compound  space group  system  functional  remark  highest zone-center phonon [cm-1]
CdHg2Mg3Se6  C2/m, monoclinic  lattice fixed to that of Mg3CdHg2S6  HSE06 hybrid DFT  without LO-TO splitting  353
A15 Cr3Si  -  -  DFT (PBEsol)  without LO-TO splitting  426
BiF2S2Sb  Pmn2_1, orthorhombic  -  r²SCAN+D3(BJ)  without LO-TO splitting  351
As2BiH3Sr3Zn3  R3, rhombohedral  at p = 10 GPa  r2SCAN meta-GGA  without LO-TO splitting  1352